{"formula": "Si-site Zn near the a-SiO2/a-InGaZnO4 interface", "case": "1.1 Å into the amorphous SiO2 from interface 1, at a site bonded to 4 O", "xc": "hybrid DFT (HSE06)", "remark": "one site in one model; a metastable level; includes a wider rearrangement of the stack; not converged with the cell's size; this method missed its lab check", "transition level above valence band of amorphous InGaZnO4 (-1/-2) [eV]": 1.24, "transition level below conduction band of amorphous InGaZnO4 (-1/-2) [eV]": 1.39, "transition level above valence band of amorphous SiO2 (-1/-2) [eV]": 1.69, "transition level below conduction band of amorphous SiO2 (-1/-2) [eV]": 5.78}